Simulation summary

| Crystal | Space group | System | Functional | Formation energy [eV] |
|---|---|---|---|---|
| α-BeCl2 | Ibam | neutral Be vacancy, 30-atom cell, Be-rich | rev-vdW-DF2 | 6.25 |